Simulation summary

We ran PBEsol on Na3CrO4 (I-42m) and found that its formation energy is -1.8 eV per atom.

When orthorhombic perovskite cadmium hafnate is calculated with PBEsol, the formation energy is -2.6 eV per atom.

We ran LDA on Hg2CdAg3P3S12 (No. 5) (remark: doubtful: it includes the strain energy of another functional's geometry) and found that its formation energy is -0.3 eV per atom.

When NiCoRu2Sr4Si4 (No. 121) is calculated with r²SCAN-L, the formation energy is -0.5 eV per atom.

We ran SG4 on ZnLiFrPo2 (No. 119) (remark: doubtful: it includes the strain energy of another functional's geometry) and found that its formation energy is -0.6 eV per atom.

We ran TM on a 2D sheet of SnPdSe4 (No. 10) (1L) (remark: doubtful: it includes the strain energy of another functional's geometry) and found that its formation energy is -0.3 eV per atom.

We ran PBEsol on GaNi2Mg (No. 123) and found that its formation energy is -0.3 eV per atom.

When Sr5BaN3H3 (No. 157) is calculated with PBEsol, the formation energy is -0.7 eV per atom.

We ran PET-OMat-S (machine-learned potential) on CrNb2ZrC4 (No. 160) and found that its formation energy is -0.4 eV per atom.

When Zr2SnSTe4Se (No. 8) is calculated with PBEsol, the formation energy is -0.8 eV per atom.

We ran r2SCAN on In2TaTi3 (No. 164) and found that its formation energy is -0.2 eV per atom.

When SnZr3 (No. 221) is calculated with r2SCAN, the formation energy is -0.4 eV per atom.

We ran r2SCAN on arsenopyrite-type rhodium diphosphide and found that its formation energy is -0.7 eV per atom.

When Rh6Co2Ru (No. 71) is calculated with MACE-MPA-0 (machine-learned potential), the formation energy is 0.1 eV per atom.

We ran r2SCAN on Al4Np (No. 74) (remark: not the ground state) and found that its formation energy is -0.3 eV per atom.

We ran PBEsol on GaIn4Mg4 (No. 8) and found that its formation energy is -0.1 eV per atom.

When Ru3CuNi2Pt2 (No. 107) is calculated with PBEsol, the formation energy is 0.1 eV per atom.

When LaPdZnGe2 (I-4m2) is calculated with PET-OMAD-S (machine-learned potential), the formation energy is -0.7 eV per atom.

When MoRu3Si2 (P4/mmm) is calculated with PBEsol, the formation energy is -0.5 eV per atom.

When Ga5InNP4As (No. 146) is calculated with HSE06, the formation energy is -0.4 eV per atom.

When AuLa2 (No. 62) is calculated with HSE06 (remark: doubtful: it includes the strain energy of another functional's geometry), the formation energy is -0.6 eV per atom.

When Al5Pd2Zr (No. 139) is calculated with optB88-vdW (remark: doubtful: it includes the strain energy of another functional's geometry), the formation energy is -0.7 eV per atom.

We ran r2SCAN on Sn2Cu2AsP2Sb (No. 5) and found that its formation energy is 0.0 eV per atom.

We ran PET-OMat-S (machine-learned potential) on PbSnCrHf6 (No. 174) and found that its formation energy is -0.2 eV per atom.